DFT results

PBEsol+DMFT run on ilmenite-type LiNbO3 in R-3 finished: maximum long-time d-shell magnetic moment in the paramagnetic phase = 0.038 μB, largest instantaneous d-shell moment m_inst = 1.366 μB
PBEsol+DMFT run on TiSnPtSe6 (titanium tin platinum selenide) in P3m1, No. 156, +1.2% isotropic strain within the (0001) plane finished: maximum long-time d-shell magnetic moment in the paramagnetic phase = 0.084 μB, largest instantaneous d-shell moment m_inst = 1.448 μB, quasi-particle mass in units of the bare band mass = 1.075
PBEsol+DMFT run on RbTl2NbSe4 in I-42m finished: maximum long-time d-shell magnetic moment in the paramagnetic phase = 0.000 μB, largest instantaneous d-shell moment m_inst = 1.672 μB
PBEsol+DMFT run on NiZn3 in I4/mmm finished: maximum long-time d-shell magnetic moment in the paramagnetic phase = 0.014 μB, largest instantaneous d-shell moment m_inst = 0.871 μB, quasi-particle mass in units of the bare band mass = 1.111